Calculated properties

At the r2SCAN ΔSCF on r2SCAN+rVV10 geometries level, an Al atom (in C2H6Al; bonded to 2 C, and to 2 F of the surface) of reacted AlMe2Cl (split into C2H6Al (on Al and F) and Cl (on Al)) on AlN (0001) face with adsorbed fluorine (F/top-layer Al atomic ratio = 0.75) (surface concentration Γ = 1.00 nm⁻²) (remark: its lab check passed, but had no case like this; the slab has an unscreened polarization field; the slab's own field lowers the top's lines by roughly 0.55 eV against the substrate's; its calibration, in a metal, may not carry over; other products may be lower) shows an Al 2p3/2 BE (vs. E_vac of the adsorbate-free surface, one-point calibration to experiment) of 81.49 eV.
According to ωB97M-V//ωB97X-D3(BJ), gaseous AsFBr (name: bromofluoroarsenic) (remark: not checked against measurements; a ground state's spin is unsure) has an adiabatic electron affinity of 1.57 eV and a vertical detachment energy of the anion of 1.72 eV.